Calculated properties

Calculations on N incorporated on the O sublattice adjacent to a H interstitial defect in cubic yttrium oxide (charge -1, spin 1/2, about C1 symmetry, nucleus: Y with 6 O at 2.24 to 2.39 Å, 3.75 Å from the atom with the most spin) with DD-PBE0 on HSE06 geometries (remark: hardly checked against measurements for such a metal; this charge is never the stable one; the orbital term is left out, and may be large; the isotropic part lacks core polarization) yield a ⁸⁹Y isotropic hyperfine coupling constant of -27.3 MHz and an anisotropic ⁸⁹Y hyperfine parameter b (A∥ = a + 2b) of -3.05 MHz.